DFT results

Mo2CCl2 in P-3m1 was studied in r2SCAN+rVV10, where its cell volume per atom equals 16.5 Å^3/atom.
Within r²SCAN, Pt4Zn5 in I4/mmm is found to have a net spin moment of 0.00 Bohr magnetons per atom.
NaCa6GdF16 in P-6m2 (gap: HSE06, wavelength: 589, thickness: 500) was studied in r2SCAN with independent particles and HSE06's gap, at 589 nm, where its real part of the refractive index at 589 nm (provided the direct gap exceeds the photon energy) equals 1.51 and its Δn at 589 nm (for hν < direct E_g) equals 0.038.
TaCo in Cmcm was studied in r²SCAN, where its net spin moment equals 0.00 Bohr magnetons per atom.
Within HSE06, NaSnP in R3m is found to have a calculated lowest direct bandgap of 1.93 eV.
Within HSE06, ScAl2AsTe3 in P3m1 is found to have a calculated lowest direct bandgap of 1.00 eV and a calculated E_g (with SOC) of 0.56 eV.
Within r²SCAN, the (11-21) surface plane of Fe2P-type Pt2Ge in P-62m is found to have a specific surface energy of 1.22 J/m2.
Aluminum on the germanium site (Al_Ge) in LiGaGe2N4 in I-4 was studied in the study of a defect (r2SCAN, against HSE06's band edges, with one trapped carrier's self-interaction removed), where its dopant formation energy at mid-gap equals 1.14 eV.
Na2Cu2MgSi2Se6 in C2 was studied in r2SCAN+rVV10, where its cell volume per atom equals 22.2 Å^3/atom.
Within r2SCAN+rVV10, the (11-21) surface of Cd4(BH4)I7 in P3m1 (remark: perhaps lowered by a distortion) is found to have a specific surface energy of 0.23 J/m2.
FeTiN2 in P4/nmm was studied in r²SCAN, where its ρ_calc equals 5.78 g/cc, its decomposition energy ΔE_d (compound minus competing phases) equals 75 meV atom⁻¹, its atomization energy per atom equals 5.72 eV per atom and its density of states at the Fermi level equals 0.25 per eV per atom.
In the lab, BaTi5O11 (P21/c) shows a density of 4.58 g/cm³ (monoclinic, X-ray density, X-ray diffraction). BaTi5O11 in P21/c was studied in HSE06, where its calculated lowest direct bandgap equals 4.38 eV, its calculated E_g (with SOC) equals 4.38 eV, its ρ_calc equals 4.58 g/cc and its decomposition energy ΔE_d (compound minus competing phases) equals 5 meV atom⁻¹.